DFT results

formula	space group	method	formation energy [eV per atom]
tetragonal SnAlS₂F	P4/mmm	PET-MAD-S 1.6 (machine-learned potential)	-1.5
TiRuO4	Pmn21	DFT (PBEsol)	-2.1